First-principles data

Q: What does r2SCAN, static, by perturbation theory give for NbSeCl (R3m, #160)?
A: The powder-averaged static d is 81.80 pm/V and the largest static d for like polarisations is 126.62 pm/V.

Task: estimate the r2SCAN meta-GGA result for SrYbRh₄ (F4̄3m, #216).
Answer: energy of formation -0.4 eV/atom

Task: estimate the derived from a calculation of effective masses (r2SCAN on HSE06+D3's structure, without spin-orbit coupling) result for CdHSBr (P6₃mc, #186).
Answer: mean electron mass within the layers in r2SCAN 0.25 mₑ

Q: What does r2SCAN meta-GGA give for Sr₂Pd₃P₃ (Immm, #71)?
A: The energy of formation is -1.0 eV/atom.

Task: estimate the r2SCAN+rVV10 result for LiSr₂CuH₆ (Fm3̄m, #225).
Answer: energy of formation -0.5 eV/atom

Q: What does r2SCAN, for the best-conducting or the mean polarisation give for Sr₆MgCd (P4/mmm, #123) (wavelength: 633, thickness: 10)?
A: The energy of the lowest plasmon for the best-conducting or the mean polarisation is 8.09 eV.

Task: estimate the r2SCAN+rVV10 result for CsTa₃Te₃ (Cmcm, #63).
Answer: energy of formation -0.5 eV/atom

Task: estimate the r2SCAN+U+rVV10 result for manganese tribromide (R3̄c, #167).
Answer: energy of formation -0.8 eV/atom

Q: What does r2SCAN meta-GGA give for KAu₂Sn₂ (P4/nmm, #129)?
A: The width of the hyperbolic range of photon energy is 0.00 eV, the chroma C* is 2, the lightness L* is 83, the redness a* is -2, the yellowness b* is 1 and the least plasma energy over polarisations is 3.18 eV.

Task: estimate the r2SCAN meta-GGA result for Al3BS6 (P1).
Answer: volume 19 Å³/atom

Task: estimate the r2SCAN+rVV10 result for Tl₃AsTe₃ (P1, #1).
Answer: net moment 0.0 μB/atom

Q: What does r2SCAN meta-GGA give for Rb₂LiGaF₆ (P4/mmm, #123)?
A: The energy of formation is -3.0 eV/atom.